DFT results

rev-vdW-DF2 predicts that an antiparallel bilayer of WSi2N4 sliding from AbBcBbA BaAcAaB to AbBcBbA CbBaBbC stacking (sites lettered from the bottom, anions in capitals) (remark: not checked against measurements) has a peak interlayer shear stress (out of AbBcBbA BaAcAaB stacking) of 1118 MPa.